* Ba5Al5Sn (P-6m2), Cd substituting for Sn, 1 in 4: DFT-PBEsol electronic density of states near the Fermi level (within about 0.4 eV) 0.535 states/eV per atom
* tetragonal FeCo5Ga2 (I4/mmm, tetragonal), Li incorporated on the Ga sublattice, substituted fraction x = 1/8: vdW-DF2 electronic density of states near the Fermi level (within about 0.4 eV) 0.899 states/eV per atom, electron spin polarization in an energy window around E_F -51.39 %, total magnetic moment per cell 35.67 μB, largest local spin magnetic moment μ_spin 2.652 μB
* tetragonal BaAg2InSe4 (I-42m, tetragonal), neutral Se vacancy, 32-atom supercell: DFT-PBEsol electronic density of states near the Fermi level (within about 0.4 eV) 0.200 states/eV per atom
* rhombohedral Hf8CN4 (R-3m, rhombohedral), O incorporated on the N sublattice (site 2 of 2), substituted fraction x = 1/8: DFT-r2SCAN electronic density of states near the Fermi level (within about 0.4 eV) 0.430 states/eV per atom
* tetragonal Ti3TaRu3Co (P4mm, tetragonal): DFT-PBEsol electronic density of states near the Fermi level (within about 0.4 eV) 0.592 states/eV per atom, electron spin polarization in an energy window around E_F 11.10 %, largest local spin magnetic moment μ_spin 1.229 μB
* Ta2Zn3Al3 (Pmmm), Ga substituting for Zn (next to 4 Al, 4 Ta and 4 Zn), 1 in 12: DFT-HSE06 electronic density of states near the Fermi level (within about 0.4 eV) 0.277 states/eV per atom
* UIrSn (P-62m): DFT (LDA) electronic density of states near the Fermi level (within about 0.4 eV) 2.002 states/eV per atom, electron spin polarization in an energy window around E_F 71.20 %, largest local spin magnetic moment μ_spin 1.920 μB
* trigonal NbCr6Sn3Ge3 (P3m1, trigonal): TM electronic density of states near the Fermi level (within about 0.4 eV) 1.015 states/eV per atom
* hexagonal Mg3Ir2RhSn3 (P-62m, hexagonal), neutral Sn vacancy, 27-atom supercell: DFT-HSE06 electronic density of states near the Fermi level (within about 0.4 eV) 0.387 states/eV per atom
* alpha-Sr2VO4 (I4/mmm, tetragonal), Na incorporated on the Sr sublattice, substituted fraction x = 1/10: DFT-PBEsol electronic density of states near the Fermi level (within about 0.4 eV) 0.334 states/eV per atom, electron spin polarization in an energy window around E_F 49.43 %, total magnetic moment per cell 2.428 μB, largest local spin magnetic moment μ_spin 0.402 μB
* orthorhombic Sc3In5 (Cmmm, orthorhombic), Al incorporated on the In sublattice (site 3 of 3), substituted fraction x = 1/20: r2SCAN+SOC electronic density of states near the Fermi level (within about 0.4 eV) 0.569 states/eV per atom
* monoclinic CaAu8Al4 (C2/m, monoclinic), neutral Al vacancy, 26-atom supercell: v2-sregTM electronic density of states near the Fermi level (within about 0.4 eV) 0.347 states/eV per atom
* orthorhombic Ba3Ga2Si2 (Immm, orthorhombic), neutral Ga vacancy, 35-atom supercell: DFT-PBEsol electronic density of states near the Fermi level (within about 0.4 eV) 0.549 states/eV per atom
* trigonal Hf2NiCu3Ga2 (P3m1, trigonal): DFT-r2SCAN electronic density of states near the Fermi level (within about 0.4 eV) 0.408 states/eV per atom
* monoclinic Ti3Nb2Cr2 (C2/m, monoclinic): DFT (LDA) electronic density of states near the Fermi level (within about 0.4 eV) 1.341 states/eV per atom
* tetragonal Pt2PdNi6 (P4_2/mnm, tetragonal), Mn incorporated on the Pd sublattice, substituted fraction x = 1/4: DFT-PBEsol electronic density of states near the Fermi level (within about 0.4 eV) 1.449 states/eV per atom, electron spin polarization in an energy window around E_F -48.17 %, total magnetic moment per cell 22.99 μB, largest local spin magnetic moment μ_spin 3.254 μB
* hexagonal HfRh6Ge3P (P-6m2, hexagonal), As incorporated on the Ge sublattice, substituted fraction x = 1/9: DFT-HSE06 electronic density of states near the Fermi level (within about 0.4 eV) 0.337 states/eV per atom
* Sc6InGa (P4/mmm), Sn substituting for Ga, 1 in 4: DFT (LDA) electronic density of states near the Fermi level (within about 0.4 eV) 1.427 states/eV per atom
* CaMg11Pd (C2/m), Cd substituting for Mg (next to 10 Mg), 9.09% Cd: optB88-vdW electronic density of states near the Fermi level (within about 0.4 eV) 0.437 states/eV per atom
* hexagonal V2GaC (P6_3/mmc, hexagonal), Pb incorporated on the Ga sublattice, substituted fraction x = 1/8: SCAN+rVV10 electronic density of states near the Fermi level (within about 0.4 eV) 0.600 states/eV per atom
* hexagonal WRh3 (P6_3/mmc, hexagonal): M06-SX electronic density of states near the Fermi level (within about 0.4 eV) 0.439 states/eV per atom
* tetragonal Sc3AuIn2 (P4/mmm, tetragonal): r2SCAN+SOC electronic density of states near the Fermi level (within about 0.4 eV) 0.794 states/eV per atom
* tetragonal Ca2Pt4AgGa3 (P-4m2, tetragonal): r2SCAN+SOC electronic density of states near the Fermi level (within about 0.4 eV) 0.356 states/eV per atom
* rhombohedral LaCr6S8 (R-3, rhombohedral), Se incorporated on the S sublattice (3-fold site), substituted fraction x = 1/16: rVV10 electronic density of states near the Fermi level (within about 0.4 eV) 0.446 states/eV per atom